Computed values

With PET-MAD-S 1.6 (machine-learned potential), we obtain for TiSnSi2Ge4 [P2221] (2 + 2 superlattice) a volume per atom of 24.1 A^3/atom.